crystal & symmetry & case & functional & remark & result \\
\hline
c-boron nitride & - & point defect V_B, spin state with total moment 1 μB for defect charge -2 and 0 μB for defect charge -3 & HSE06 + one-dimensional multiphonon theory & the carrier changes its orbital on the way; from an extrapolated curve; other routes probably dominate; such values missed their lab check badly, and real capture can be far faster & hole capture cross-section σp at 300 K via direct multiphonon emission, defect charge q = -3 before capture 1.1e-24 cm²; hole capture cross-section σp at 150 K via direct multiphonon emission, defect charge q = -3 before capture 2e-24 cm²; hole capture cross-section σp at 450 K via direct multiphonon emission, defect charge q = -3 before capture 1.2e-24 cm²; direct multiphonon hole capture coefficient at 300 K for the defect in charge state -3 1.3e-17 cm³/s; local Arrhenius activation energy of the cross-section for capturing a hole at charge -3, near 300 K -0.01 eV \\
Si-N bond scission by aqueous HF in SiF3-N(SiH3)2 (a model cluster for Si3N4) & - & 4 additional explicit waters, etchant concentration 1 mol/L, associative mechanism, alternative to the lowest-energy path located & LC-ωPBE-D3(BJ)/SMD//B3LYP-D4 & this method missed its lab check; ωB97M-V's Si-N barriers are far below those from measured etch rates & overall free-energy barrier ΔG‡ (25 °C, largest climb from the reactants or any earlier minimum) 38.7 kJ/mol \\
Pd(111) with 1.0 F per nm² on its terrace & - & etch step *PdF + *F → PdF2(g) (the Pd is an adatom, and takes F from the terrace), 1.05 nm² cell & rev-vdW-DF2//r2SCAN+rVV10 & not checked against measurements; its electronic state is in doubt; the open-shell product is less sure; the saddle may be that of another motion & overall barrier including desorption (largest rise from any state to a later one) 3.06 eV \\
Ni3Al (trinickel aluminide) & Pm-3m & point defect I_i, another low site, I takes a site of Al and pushes that atom out, I next to 11 Ni, one Al atom moved from its own site to a site of Ni, host Ni displaced off the lattice sites, 0.32 Å from the nearest ideal Al site & r2SCAN+rVV10 on rescaled r2SCAN geometries & not checked against measurements; run without spin, though r2SCAN would give the crystal moments; the lowest interstitial has a host atom off its site, which may take a high barrier to reach; the small cell strains the interstitial, raising its energy & relative energy (above r2SCAN's most stable site, which has I next to 12 Ni, one Al atom moved from its own site to a site of Ni, host Ni displaced off the lattice sites; without zero-point energy) 0.02 eV \\
a-InGaZnO (In:Ga:Zn = 2:1:3) & - & O atom (bonded to 2 In and 2 Zn; 3.86 Å from the defect) at two interstitial H from a split H2 (charge 0; as one H on metal and a hydroxyl; the metals nearest to either H are Zn at 1.7 Å, Zn at 1.8 Å, Zn at 2.2 Å, In at 2.6 Å and In at 2.8 Å) & LAK on r2SCAN geometries & such values missed their lab check; a learned potential made the glass & electric quadrupole coupling constant C_Q of the O-17 nucleus -2.03 MHz \\
aqueous H3O⁺-assisted acid hydrolysis of the Si-H bond in the Si model cluster Si(SiH3)F2-H & - & 1 M etchant, 3 more waters treated explicitly, associative channel & ωB97M-V/SMD//B3LYP-D4 & this method missed its lab check; probably too high, as the hydronium must stay beside the bond & ΔG(separated reactants → reactant complex) at 25 °C 33.7 kJ/mol; free-energy difference at 25 °C (first intermediate, an adduct, minus separated reactants) 49.8 kJ/mol; ΔG(separated reactants → adduct Int2) at 25 °C 71.8 kJ/mol; free energy of the third TS referenced to infinitely separated reactants (Si–H breaks and H transfer) at 25 °C 101.9 kJ/mol; free energy of the product complex with respect to the isolated reactants at 25 °C -50.4 kJ/mol \\
(001)-oriented ferroelectric Hf0.5Zr0.5O2 film (Pca2_1) sandwiched between short-circuited TaN(001) electrodes & - & thickness: 8 cation planes, alloy: ordered, electrodes: TaN (B1) strained to the film, model: abrupt single-domain, P reference: cubic fluorite & PBEsol on r2SCAN+rVV10 geometries & not checked against measurements; the electrode is strained by up to 6.9% & E⊥ in the film (normal to the film plane, negative if opposing P) -2.4 MV/cm \\
single F atom on free-standing monolayer 1H-WS2 with two S vacancies, one per face, as close together as possible & - & TS geometry for crossing the membrane & r2SCAN+rVV10 & bonds of the sheet break open & magnetic moment from the integrated net spin density 1 Bohr magnetons; magnitude of the largest atomic moment opposing the main one, in its PAW sphere 0.80 Bohr magnetons; μ_max (PAW sphere) 0.86 Bohr magnetons \\
zinc-blende cadmium telluride & F-43m & point defect Al_i & r2SCAN+rVV10 & the spin is unsure; a lower state may be missing & number of unpaired electrons in the +3 charge state 0.0 \\
NbN & P-6m2 & Cd on Nb's site & r2SCAN meta-GGA & a structure wasn't relaxed in its final electronic state & net Bader charge of cadmium 0.79 e; μ(Cd) 0.04 Bohr magnetons; relaxation volume 3.5 Å³; d_min(Cd-N) 2.37 Å; d_min(Cd-Nb) 2.85 Å \\
gaseous Co(allyl)(CO)2 & - & name: (allyl)dicarbonylcobalt & binary-encounter-Bethe (BEB) theory on Hartree-Fock orbitals with an ωB97M-V threshold & not checked against measurements; its ionization threshold is unsure & Maxwellian EII rate coefficient at kT_e = 2 eV 5.7e-16 m³/s; Maxwellian EII rate coefficient at kT_e = 3 eV 3.4e-15 m³/s; Maxwellian EII rate coefficient at kT_e = 5 eV 1.9e-14 m³/s \\
clean Mo(110) surface & - & band of the twist of CH2 bonded to C and two Mo (mixed with the twist of CH2 bonded to C and three Mo; rock of CH2 bonded to C and two Mo; one mode per cell) at the reacting site after the step Et* → CH2=CH2* + H* (earlier: Et is adsorbed alone), computational cell 1.1 nm² in area & rev-vdW-DF2 & such values missed their lab check in r2SCAN+rVV10; the product may have lower forms & band position (harmonic approximation) 1090 cm^-1 \\
perovskite BaTiO3 with 4 Sr for Ba and 4 Hf for Ti in 8 formula units & - & one quasi-random cell, stress-free, space group P1, pseudocubic axes a ≤ b ≤ c & r2SCAN+rVV10 & this method missed its lab check; the cell is polar, so this may be a frozen ferroelectric's response & soft TO mode frequency for E ∥ a 163 cm^-1; wavenumber of the soft transverse optical phonon polarised along b 73 cm^-1; soft TO mode frequency for E ∥ c 178 cm^-1; soft-mode fraction of the ionic dielectric constant along a 0.10; relative weight of the soft mode in the phonon part of the permittivity (E ∥ b) 0.16; soft-mode fraction of the ionic dielectric constant along c 0.10 \\
monoclinic HfO2 & P21/c & Sr on Hf's site next to W on Hf's site, charge -1, spin 1/2, about C1 symmetry, nucleus: O with 1 W at 1.91 Å, 1 Hf at 2.07 Å and 1 Sr at 2.46 Å, 1.91 Å from the atom with the most spin & HSE06 hybrid DFT & - & isotropic hyperfine parameter a for ¹⁷O 0.30 MHz; axial component of the ¹⁷O hyperfine tensor, (A∥ − A_iso)/2 -10.9 MHz; Voronoi atomic spin population ρ 0.067 electrons; p-orbital spin population in the atom's PAW sphere 0.032 electrons \\
freestanding (001)-oriented Hf0.5Zr0.5O2 thin film 6 cation layers thick, cut from the ferroelectric orthorhombic Pca2_1 phase & - & c-axis polar, Hf and Zr planes alternating, (1×2) cell, 2 OH⁻ adsorbed at the positive polar face and 2 H⁺ at the negative polar face, 1 Ca substituted for Hf and 1 O vacancy in each 53 Å² cell, dopants in the first cation layer of the positive polar face & LDA on r2SCAN+rVV10 geometries & not checked against measurements; includes a lasting rearrangement of the host; sensitive to the arrangement of H & vacuum-level step change ΔΔE_vac (doped minus undoped, positive minus negative side of the polarisation) 0.78 eV \\
stepped Ru(10-15) with one Ru atom at a depth of 3.9 Å replaced by Zr & - & - & r2SCAN+rVV10 on rescaled rev-vdW-DF2 geometries & the same calculation in rev-vdW-DF2 missed its lab check on pure metals & substitution energy E_sub (Zr on the Ru site, elemental solid reference states) -0.66 eV \\